r2SCAN gives Ca3Ge [Pm-3m, no. 221] a shear modulus G of 33 GPa and an E of 75 GPa.
HSE06 gives NaCaAsO4 [Cmcm, no. 63] a calculated E_g of 5.50 eV.